Simulation summary

Compound	Symmetry	System	Theory	Remark	Result
SrPtAl3	Fmm2	-	DFT (PBEsol)	-	density of states within about 0.4 eV of the Fermi level 0.473 states/eV per atom; shear modulus (Hill average) 37.70 GPa; Young's modulus (Hill average) 97.84 GPa; Poisson's ratio (Hill average) 0.298; longitudinal speed of sound in a polycrystal 4.706 km/s; transverse speed of sound in a polycrystal 2.527 km/s
rhombohedral Ir₃Rh₃Pt	R3̄	(101̄1) slab, thickness t = 11.2 Å	DFT (PBEsol)	-	surface energy 2.97 J/m²
orthorhombic Mo₃ReS₆Te₂	Pmm2	Cl at the S position (site 2 of 3), with 8.33% chlorine	HSE06+D3(BJ)	-	density of states within about 0.4 eV of the Fermi level 0.148 states/eV per atom
cubic Sr₂CaRuO₆	Fm3̄m	-	HSE06 hybrid DFT	not the ground state	theoretical band gap 0.00 eV
monoclinic VPt₂S₃Se₃	Cm	two-dimensional structure, 2-layer stack	DFT-LDA	doubtful: the smearing may have much effect on the result	largest spin moment on one atom 0.986 μB
tetragonal Zr₄Ta₃Nb₄VN₄	I4mm	-	SevenNet-l3i5 (machine-learned potential)	-	volume 15.4 Å³ per atom
L12 NbRu₃	-	vanadium at the Nb position, on 1 of 8 sublattice sites	r2SCAN meta-GGA	-	lattice constant a 3.860 Å; mean distance from the doped site to its 12 nearest neighbours 2.671 Å; change in volume per atom -0.857 %
Sc2AsTe	R-3m	(11-20) surface, 13.8 Å film	HSE06 hybrid DFT	-	density of states within about 0.2 eV of the Fermi level 0.391 states/eV per atom
Sc5In3N8	Pmmm	neutral N vacancy (site 3 of 4), 32-atom cell, from the pure elements	r2SCAN+D3(BJ)	-	defect formation energy 3.34 eV
rhombohedral CaI₂	R3̄m	two-dimensional structure, 4-layer stack	rVV10	-	ionization potential 6.55 eV
hexagonal HfCu₂Al	P6₃/mmc	(101̄0) slab, thickness t = 10.8 Å	HSE03	-	theoretical band gap 0.00 eV
scheelite LuPO₄	-	Mg at the Lu position, on 1 of 4 sublattice sites	r2SCAN meta-GGA	-	lattice constant a 4.735 Å; lattice constant c 11.00 Å; mean distance from the doped site to its 8 nearest neighbours 2.314 Å; change in volume per atom -1.187 %